DFT results

C6H10N4 (P21/c) by r2SCAN+rVV10 -> electron band mass 2.20 m_e